First-principles data

When the band of the O-H stretch of weakly hydrogen-bonded OH bonded to Si (one mode per cell) at the reacting site after the step O-HfCl3* + glycol → O-HfCl2(OCH2CH2OH)* + HCl (earlier: HfCl4 binds at O-H and loses Cl as HCl) on α-cristobalite SiO2(101) with 4.9 single silanols per nm² (1.6 nm² cell) is calculated with GGA-PBEsol (remark: not checked against measurements; another conformer than in r2SCAN+rVV10; the product may have lower forms), the infrared intensity (per cell, field normal to the surface) is 9.5 km/mol.
When CHCHCHCH adsorbed on HfN(100) exposing both Hf and N atoms is calculated with RPBE//rev-vdW-DF2 (remark: the same calculation in rev-vdW-DF2 missed its lab check), the formation energy (against CH4(g) and H2(g)) is 5.34 eV.
When interstitial hydrogen close to the interface of amorphous Al₂O₃ with the (001) face of In₂O₃ in the bixbyite structure (2.6 Å into the bixbyite In2O3 from interface 2, bonded to 1 O at charge +1, bonded to 1 Al + 1 In at charge -1) is calculated with HSE (remark: one site in one model; this method missed its lab check), the isotropic H-1 hyperfine coupling of the atom with the most spin (charge state 0) is 1206.3 MHz.
We ran transition-state theory on r²SCAN+rVV10 on the reaction As-Se + NH3 → As-NH2 + H-Se of one molecule with one As-Se bond in As₂Se₃ in the amorphous state (at one 2.46 Å bond picked for a low transition state, with the attacked As bonded to 3 Se, and the leaving Se to 2 As at an angle of 91° to the bond) (remark: not checked against measurements; a learned potential made the glass; may be several orders of magnitude too high; no tunnelling or back reaction) and found that its log10 of the rate constant in s⁻¹ (once the molecule is beside the bond, 25 °C) is -2.8 and its log10 of the rate per bond in s⁻¹ (in equilibrium with the gas at 1 bar, 25 °C) is -5.5.
We ran r²SCAN+rVV10 on the etch step *GaF + HF(g) → *GaF-F + H (on 1 O), where F is shared with In (HF splitting its H-F bond; once the site has reacted with 1 HF) on bare amorphous InGaZnO4 (at a site with one Ga that starts bonded to O at 1.87, O at 1.89, O at 1.90, O at 1.94 and F at 2.20 Å, 1.16 nm² cell) (remark: one patch of a glass that a learned potential made; the reference surface relaxed to a lower form; the saddle covers only a later part of the step; so low a frequency is only rough) and found that its lower bound on the transition state's imaginary frequency is 55 cm-1.
When a Ta interstitial defect in ordered Mg₀.₁₂₅Zn₀.₈₇₅Se (space group #216) (an ordered alloy) is calculated with r²SCAN (remark: the spin is unsure; a lower state may be missing), the local moment on the Ta atom (charge +1, in its PAW sphere) is 1.22 μB.
We ran spin-polarized r²SCAN+rVV10 on geometries relaxed without spin on a shorted FeCAP made of (001)-oriented Pca21 Hf₀.₅Zr₀.₅O₂ and (111)-oriented, titanium-terminated TiN electrodes (8 cation planes thick, ordered alloy, rock-salt TiN strained to fit the film, abrupt single-domain model, polarization counted from cubic fluorite, with Al in place of the metal of the electrode's first plane at its top interface, polarized away from the top interface) (remark: the same calculation in HSE06 missed its lab check; the film became distorted at an interface) and found that its electron barrier (interface that the polarization points away from) is 0.79 eV, its electron barrier (interface that the polarization points toward) is 0.38 eV, its hole barrier (interface that the polarization points away from) is 3.78 eV and its hole barrier (interface that the polarization points toward) is 4.19 eV.
We ran HSE on C on Ga's site near the interface of Si3N4 on the polar faces of GaN (0.5 Å into the GaN from interface 1, the Ga face, (0001), of GaN against Si3N4) (remark: one site in one model; one charge is only metastable; includes a wider rearrangement of the stack; this method missed its lab check) and found that its transition level above valence band of GaN (-1/-2) is 4.07 eV, its transition level above valence band of GaN (-1/-3) is 4.02 eV and its transition level above valence band of GaN (-2/-3) is 3.97 eV.
When the gas-phase ion-pair formation e⁻ + Pt(MeCp)HMe2 → Pt(MeCp)HMe⁺ + CH3⁻ + e⁻ is calculated with ωB97M-V//ωB97X-D3(BJ) (remark: not checked against measurements), the thermochemical threshold energy at 0 K is 9.17 eV.
We ran BEEF-vdW on rev-vdW-DF2 geometries on an ordered monolayer of the alcohol C12H26O (R-OH → RO* + H*, R = dodecyl, H* on a surface anion) on bare rutile SnO2(110) (3.11 molecules per nm², 2 per cell) (remark: not checked against measurements; sensitive to the slab's thickness) and found that its reaction energy per molecule (from the uncoated surface and the gas, negative if favourable) is -2.03 eV.
We ran PBEsol on r²SCAN geometries on La on Ta's site in Ta2C (space group P-3m1) (remark: not checked against measurements) and found that its solution energy (against bulk La and bulk Ta) is 4.43 eV.
We ran r²SCAN ΔSCF on r²SCAN+rVV10 geometries on a C atom (bonded to H and 2 C; C-C 1.38 to 1.42 Å) of intact adsorbed HfCp(NMe2)3 on bare β-Si₃N₄ (0001) surface (coverage 0.67 per nm²) (remark: not checked against measurements; the surface is metastable, as it has a lower form; partly dissociated, with a bond stretched by over 18%; at best metastable, as a reacted form is lower) and found that its initial-state part of the C 1s shift (relative to C bonded to H, 2 C and Hf in gaseous HfCp(NMe2)3) is 1.65 eV.
We ran TASK on r²SCAN geometries on In2O3 (Ia-3) with Y on 1.56% of the In sites (4.8×10²⁰ cm⁻³) (periodic array of neutral dopants, site beside 6 O, at the undoped r2SCAN lattice, site symmetry 2, no spin-orbit coupling) (remark: not checked against measurements; another form is close in energy, and other methods may prefer it) and found that its band velocity relative to the undoped band's (corrected for the array's band folding, conduction band, at the level that one electron per dopant would reach) is 0.99, its spectral weight kept by the unfolded band (conduction band, at the level that one electron per dopant would reach) is 98 %, its share of the band on Y (conduction band, at the level that one electron per dopant would reach) is 0.2 % and its share of the band on the replaced atom before doping (conduction band, at the level that one electron per dopant would reach) is 0.9 %.
When the Si–Si complex (Si_Ge–Si_Ge) in α-quartz germania (charge 0) is calculated with r²SCAN, the Bader charge of O (one atom 3.0 Å from the defect's centre) is -1.26 e, the Bader charge of Ge (mean over 2 atoms 3.5 Å from the defect's centre) is 2.53 e, the Bader charge of Ge (mean over 2 atoms 3.8 Å from the defect's centre) is 2.54 e, the Bader charge of Ge (one atom 4.1 Å from the defect's centre) is 2.54 e and the Bader charge of Ge (one atom 4.5 Å from the defect's centre) is 2.54 e.
We ran HSE on Se on As's site next to a vacancy of As in zinc-blende GaAs (space group F-43m) (net spin 1 μB at charge -1 and 0 μB at charge -2, in a metastable form at charge -1) (remark: one charge is never the lowest (negative U); the same atoms are lower as another defect; it has rearranged away from the named sites) and found that its mass-weighted displacement ΔQ between the charge states (-1/-2) is 2.58 amu^½ Å and its largest displacement of an atom between the charge states (-1/-2) is 0.21 Å.
We ran r²SCAN+rVV10 on r²SCAN geometries on an extra Mo atom in amorphous Hf2Si2O5N2 (charge 0, mean over cells) (remark: not checked against measurements; a learned potential made the glass) and found that its barrier to migrate 10 Å from its lowest site is 2.56 eV.
We ran harmonic transition-state theory on RPBE//rev-vdW-DF2 on the reaction Ni(CH2CHCH2)(Cp)* → Ni(CH2CHCH2)* + (Cp)* on Si-terminated NiSi2(111) precovered with 15.6 Ni per nm² (1.15 nm² cell) (remark: close to its periodic image, so may depend on the cell's size; may be too fast, as any rise to the separated fragments isn't counted) and found that its log10 of the forward rate constant in s⁻¹ (200 °C) is 13.0, its log10 of the forward rate constant in s⁻¹ (300 °C) is 13.1, its log10 of the forward rate constant in s⁻¹ (400 °C) is 13.1 and its log10 of the reaction probability per collision from the gas (300 °C) is -1.9.
We ran r²SCAN on an O atom (bonded to 3 Ga at 1.86 to 1.99 Å) in amorphous indium gallium zinc oxide with an atomic ratio of In:Ga:Zn = 1:4:1 (defect-free, quenched sample 5) (remark: such values missed their lab check; a learned potential made the glass) and found that its quadrupole coupling C_Q of ¹⁷O is 5.49 MHz and its field-gradient asymmetry η is 0.17.
We ran ωB97M-V/C-PCM//B3LYP-D4 on H₃O⁺-assisted hydrolysis of VO(OH)₂–OVO(OH)₂ (a cluster mimicking V₂O₅) at the V–O bond in water (3 further explicit waters, etchant at 1 mol/L, hydrolysis) (remark: this method missed its lab check; includes the metal's uptake of water; the metal may hold too few waters; forms with a further bridge, which can be much lower, were left out) and found that its Gibbs energy of the reactant complex relative to the separated reactants (25 °C) is 39.5 kJ/mol and its Gibbs energy of the product complex relative to the separated reactants (25 °C) is 60.2 kJ/mol.
We ran optB88-vdW on rev-vdW-DF2 geometries on an ordered monolayer of the carboxylic acid C13H26O2 (R-COOH → RCOO* + H*, R = dodecyl, H* on a surface anion) on clean hexagonal La₂O₃(0001) (3.74 molecules per nm², 2 per cell) (remark: this kind of calculation missed its lab check; such changes were mostly too negative; includes a rearrangement of the surface) and found that its change in work function on coating (the step in the vacuum level, with no band bending) is -0.97 eV.
When a vacuum-separated Hf₀.₅Zr₀.₅O₂ (101) slab containing 6 cation planes and constructed from the tetragonal structure (space group P42/nmc) (indexed on a 3.6 × 3.6 × 5.2 Å cell, Hf and Zr in alternate planes, with 2 H2O taken up on each face, doped with 2 La for Hf and 1 O vacancy per 45 Å² cell, dopants in the second cation layer at the face with the higher vacuum level before doping) is calculated with LDA on r²SCAN+rVV10 geometries (remark: not checked against measurements), the solution energy (taking up hexagonal La2O3 and giving off monoclinic HfO2) is -0.343 eV per La.
We ran RPBE//rev-vdW-DF2 on SiHBr* → SiBr* + H* on the Mo/Si-terminated (110) surface of tetragonal MoSi₂ (remark: only an estimate, as no saddle converged) and found that its activation barrier from the adsorbed reactant is 0.69 eV.
When a Mn interstitial defect in ordered InAs₀.₂₅P₀.₇₅ (space group #215) (an ordered alloy) is calculated with DD-RSH-CAM (remark: this charge state isn't settled), the distance from the Mn atom to its nearest neighbour, P (charge +2) is 2.53 Å.
We ran harmonic transition-state theory on rev-vdW-DF2 on the reaction SiCH3* → CH3* + Si* on Ni-terminated δ-Ni2Si(100) (axes b < a < c) precovered with 13.4 Si per nm² (1.05 nm² cell) (remark: this method missed its lab check on clean surfaces' barriers; the surface itself rearranges) and found that its log10 of the forward rate constant in s⁻¹ (200 °C) is -2.4, its log10 of the forward rate constant in s⁻¹ (300 °C) is 0.2, its log10 of the forward rate constant in s⁻¹ (400 °C) is 2.1 and its log10 of the backward rate constant in s⁻¹ (300 °C, per site at unit coverages) is -4.1.